Computed values

compound; space group; theory; m_e* [mₑ]
KNaLiAlH6; F-43m; PBEsol; 0.51